First-principles data

Within GGA-PBEsol, MnTaSi (P-62m) is found to have a magnetic moment of 0.21 μB/atom.
Within GGA-PBE, Fe3LaBa2O9 (P-3m1) is found to have a magnetic moment of 0.68 μB/atom.
Sn4Co3MgO12 (Im-3) was studied in r²SCAN, where its magnetic moment equals 0.15 μB/atom.
Bi2Pt2YGd (R3m) was studied in LAK, where its magnetic moment equals 1.17 μB/atom.
Within SCAN, CoTa2O6 (P42/mnm) is found to have a magnetic moment of 0.33 μB/atom.
ZnEuSi (Immm) (+1.6% biaxial strain in the (100) plane) was studied in GGA-PBEsol, where its magnetic moment equals 2.33 μB/atom.
NiCu (Pmmn) (+1.5% biaxial strain in the (001) plane, other dimensions held) was studied in GGA-PBE, where its magnetic moment equals 0.15 μB/atom.
V5PbGe6 (P3m1) was studied in GGA-PBEsol (remark: doubtful: the cell's symmetry or starting geometry may have kept it from a lower structure), where its magnetic moment equals 0.29 μB/atom.
Within DFT-LDA, silver chromite (C2/m) is found to have a magnetic moment of 0.00 μB/atom.
Fe2LaBaO6 (Fm-3m) (-1% uniaxial strain along [111]) was studied in GGA-PBEsol, where its magnetic moment equals 0.65 μB/atom.
PdPtCo6 (P4/mmm) was studied in DFT-LDA, where its magnetic moment equals 1.32 μB/atom.
MnRbTe2 (I-4m2) (+3% biaxial strain in the (001) plane) was studied in GGA-PBEsol, where its magnetic moment equals 1.00 μB/atom.
Within GGA-PBE, TaFeSe4 (P-6m2) is found to have a magnetic moment of 0.26 μB/atom.
Zn2AuMn3 (Cmmm) (+1.6% uniaxial strain along [001], other dimensions held) was studied in WC, where its magnetic moment equals 1.64 μB/atom.
Within GGA-PBEsol, VHfSiO6 (P3m1) (at 10 GPa) is found to have a magnetic moment of 0.11 μB/atom.
Ni4Co4CN (P4/mmm) was studied in GGA-PBEsol, where its magnetic moment equals 0.80 μB/atom.
Within LAK, Al2Co2Ni (P3m1) is found to have a magnetic moment of 0.68 μB/atom.
YNi3 (Pm-3m) was studied in AM05, where its magnetic moment equals 0.13 μB/atom. As measured, YNi3 (R-3m) has a saturation moment per atom of 0.03 μB (magnetic measurement).
double perovskite ReCoSr2O6 was studied in PBE+U (remark: not the ground state), where its magnetic moment equals 0.20 μB/atom.
Cu2NiCo2 (P3m1) (+1.5% uniaxial strain along [0001], other dimensions held) was studied in GGA-PBEsol (remark: doubtful), where its magnetic moment equals 0.76 μB/atom.
PtFeB (Ima2) was studied in GGA-PBEsol, where its magnetic moment equals 0.78 μB/atom.
VNbO4 (Cmmm) was studied in GGA-PBE, where its magnetic moment equals 0.30 μB/atom.
Within GGA-PBE, HgMnSe2 (Cm) (+3% uniaxial strain along [001]) is found to have a magnetic moment of 0.00 μB/atom.
Within r²SCAN, Co7V4Ge6 (Im-3m) is found to have a magnetic moment of 0.66 μB/atom.